Computed values

With DD-RSH-CAM, we obtain for O-site H in polar orthorhombic HfO$_{2}$ (Pca2$_{1}$) (at the 4a Wyckoff position with 4 Hf + 3 O neighbours, average distance 2.33 Å) a nearest-neighbor H-Hf distance (charge state +1) of 2.11 Å, an off-center displacement of H (charge state +1) of 0.16 Å, a nearest-neighbor H-Hf distance (charge state -1) of 1.95 Å and an off-center displacement of H (charge state -1) of 1.45 Å.